DFT results

Compound & Space group & Case & Functional & Remark & Result & measured \\
\hline
UWO$_{6}$ & Amm2, No. 38 & - & r²SCAN+D4 & - & crystal density 6.66 g/cm^3; E$_{hull}$ (compound itself excluded from the hull) 43 meV atom⁻¹ & - \\
LaCuO$_{2}$ & P6$_{3}$/mmc, No. 194 & interstitial O (O$_\text{i}$) & DFT-r2SCAN & - & E$_{bind}$ (single O interstitial) 1.21 eV; relaxation volume Ω$_{rel}$ of an interstitial oxygen atom -0.4 Å³; net spin moment change of the simulation cell after inserting one oxygen atom 2 μB; magnitude of the volume change on inserting one O atom 0.4 Å³ & - \\
Al₉Ni₃Er & #155 & - & DFT-r2SCAN & - & E$_{form}$ -0.6 eV atom⁻¹ & - \\
LaIrSn & Pnma, No. 62 & - & DFT-r2SCAN & - & net spin moment 0.0 μB per atom & - \\
Ca$_{2}$YF$_{7}$ & C2, No. 5 & - & PBEsol ΔSCF & - & Ce³⁺ Stokes shift 1.14 eV & - \\
TaIrSn & F-43m, No. 216 & - & DFT-r2SCAN & - & E$_{form}$ -0.6 eV atom⁻¹ & - \\
Re$_{3}$Ga$_{2}$ & P-3m1, No. 164 & - & DFT-r2SCAN & - & E$_{form}$ 0.2 eV atom⁻¹ & - \\
(110)-oriented SrAuSi surface & I-4m2, No. 119 & - & DFT-r2SCAN & - & surface formation energy 0.8 J/m2 & - \\
YIrI & P-3m1, No. 164 & no spin & r²SCAN+rVV10 & - & crystal density 7.73 g/cm^3; atomization energy per atom 5.66 eV atom⁻¹; D(E$_{F}$) 0.355 per eV per atom & - \\
Bi$_{2}$Hg$_{5}$Si$_{4}$F$_{36}$ & P-3, No. 147 & - & HSE06+D3 & - & net spin moment 0.0 μB per atom & - \\
Ba2Sb & I4/mmm & (110) surface & RPBE & on (110), nearest to Ba & RPBE energy barrier for dissociative chemisorption of NH$_{3}$(g) 0.42 eV; RPBE energy barrier for NH$_{3}$ dissociation from the molecularly adsorbed state 1.00 eV; RPBE transition-state energy for NH$_{3}$ dissociation 0.42 eV; final-state energy E$_{FS}$ for NH$_{3}$ dissociation (adjacent fragments, RPBE) -1.52 eV & - \\
(112)-oriented PdPtSi surface & Pnma, No. 62 & - & DFT-r2SCAN & - & surface formation energy 1.5 J/m2 & - \\
WSe2, doped with 10^17.1 cm⁻³ Ta, grown at 600 °C with anion share 0.3 and 10^−3.5 bar of hydrogen, annealed at 425 °C & - & - & VASP (PBEsol) & an upper limit & log10 of the compensating charge density in e/cm³ 12 & - \\
CN|Si2Ge3Si1|F at +1% strain with 18×10¹² electrons per cm² & - & - & Quantum ESPRESSO (PBE, charged gate) & - & electric-field-induced band gap shift -169 meV; voltage on the gate -1.91 V; capacitive effective thickness 1.72 nm & - \\
AgSbP$_{14}$ & Pnma, No. 62 & - & DFT-r2SCAN & - & E$_{form}$ 0.0 eV atom⁻¹ & - \\
dimagnesium carbide & Fm-3m, No. 225 & - & r²SCAN+rVV10 & - & crystal density 2.54 g/cm^3; E$_{hull}$ (compound itself excluded from the hull) 153 meV atom⁻¹; atomization energy per atom 3.63 eV atom⁻¹ & density 2.503 g/cm³ (cubic) \\
TiTeSe4 & Cmc21 & - & optB86b-vdW & - & atomic volume 26 A^3/atom & - \\
Al₂Ru₂TbB & #123 & (001) facet & DFT-r2SCAN & - & surface formation energy 1.6 J/m2 & - \\
RbBa3(N3)Te3 & P2/m & - & DFT-r2SCAN & - & E$_{form}$ -1.3 eV atom⁻¹ & - \\
SrCu$_{2}$O$_{2}$ & I4$_{1}$/amd, No. 141 & N incorporated on the O sublattice (N$_\text{O}$) & r²SCAN, against HSE06's band edges & - & dopant acceptor level above the valence band maximum 1.41 eV; energy separation between the deepest defect level and the nearest band edge 1.41 eV & - \\
RbNaAl2SnSi & P4/nmm & - & DFT-r2SCAN & - & E$_{form}$ -0.1 eV atom⁻¹ & - \\
YbCu & Pnma, No. 62 & - & DFT-r2SCAN & - & E$_{form}$ -0.2 eV atom⁻¹ & - \\
GaAs, doped with 10^18 cm⁻³ Be, grown at 1000 °C with anion share 0.5 and 10^−3.5 bar of hydrogen, annealed at 350 °C & - & - & VASP (PBEsol with hybrid band edges) & in holes, at the solubility limit & log10 of the doping limit in cm⁻³ 20.23 & - \\
Ta$_{2}$NbCl$_{7}$ & I4/m, No. 87 & - & r²SCAN+rVV10 & - & net spin moment 0.0 μB per atom & - \\
Er4VHO3(C2O4)2(HPO3)3·8H2O & P1 & - & DFT-r2SCAN & - & crystal density 3.58 g/cm^3; E$_{hull}$ (compound itself excluded from the hull) 129 meV atom⁻¹ & - \\
(001)-oriented SrLaSb surface & I4/mmm, No. 139 & - & RPBE & on (001), nearest to Sb and Sr & RPBE energy barrier for dissociative chemisorption of NH$_{3}$(g) 0.86 eV; RPBE energy barrier for NH$_{3}$ dissociation from the molecularly adsorbed state 1.41 eV; RPBE transition-state energy for NH$_{3}$ dissociation 0.86 eV & - \\
(001)-oriented SrRu$_{2}$Ge$_{2}$ surface & I4/mmm, No. 139 & another cut & DFT-r2SCAN & - & surface formation energy 1.1 J/m2 & - \\
rubidium tantalate & Pm-3m, No. 221 & - & DFT-r2SCAN & - & crystal density 7.96 g/cm^3; E$_{hull}$ (compound itself excluded from the hull) 24 meV atom⁻¹; atomization energy per atom 6.28 eV atom⁻¹ & - \\
Ru: the Ru(0001) surface with 2 Cl and 1 Cu added, and 1 Ru removed, structure d6b7ed & - & - & our DFT code (PBEsol) & - & relative energy (starting structure = 0) -0.30 eV & - \\
tin(IV) fluoride & Fdd2, No. 43 & - & r²SCAN+rVV10 & - & net spin moment 0.0 μB per atom & - \\
BaLa$_{2}$Sc$_{2}$O$_{7}$ & P4$_{2}$/mnm, No. 136 & - & NEVPT2 & - & energy of the ⁴T2 crystal-field band of trivalent chromium 2.07 eV; E(⁴T_1(F)) of Cr³⁺ 3.10 eV & - \\
cadmium metaphosphate & I-4, No. 82 & - & DFT-r2SCAN & - & crystal density 2.67 g/cm^3; E$_{hull}$ (compound itself excluded from the hull) 78 meV atom⁻¹; atomization energy per atom 4.86 eV atom⁻¹ & CdP2O6 (orthorhombic, P212121): density 3.88 g/cm³ (X-ray diffraction) \\